First-principles data

BaF6NaV (P312)
functional: DFT-r2SCAN
net moment: 0.22 μB/atom

W2Ru5Ni (Amm2), +2% biaxial strain in the (001) plane
functional: DFT-HSE06
theoretical band gap: 0.00 eV

TaWMo2Se8 (P-6m2)
functional: rev-vdW-DF2
energy of formation: -0.67 eV/atom

Au2Mg2Pb2Sr (R-3m), in the SrMg2Au2Sn2 lattice
functional: optB88-vdW
theoretical band gap: 0.00 eV

SrBiFeTiO6 (R3)
functional: DFT-r2SCAN
remark: not the ground state
bulk modulus: 121 GPa

Au2Ba2Zn (C2/m), -1.6% isotropic strain within the (001) plane
functional: DFT-HSE06
volume: 30.9 Å³/atom

Sr2ZrTaO6 (Fm-3m)
functional: DFT (LDA)
theoretical band gap: 0.00 eV

ordered Ge1.75Si0.25C (P3m1)
functional: DFT-PBEsol
remark: without LO-TO splitting
top optical phonon: 828 cm-1

Mg2HgCdSe4 (P3m1)
functional: MACE-MPA-0 (machine-learned potential)
shear modulus (Hill average): 15.24 GPa
Young's modulus (Hill average): 40.81 GPa
elastic constant C11: 63.93 GPa
elastic constant C12: 35.84 GPa
elastic constant C13: 27.64 GPa
elastic constant C33: 70.90 GPa

CoMoRh (P21/m)
functional: MACE-MPA-0 (machine-learned potential)
remark: without LO-TO splitting
top optical phonon: 207 cm-1

AuCu2Pd6Sn3 (Pmmm)
functional: DFT-PBEsol
elastic Debye temperature: 275.4 K

C18H10Cl2O2S2 (P-1), at 1 GPa
functional: r²SCAN+D3(BJ)
remark: doubtful
hole mass (harmonic mean over directions): 4.270 m_e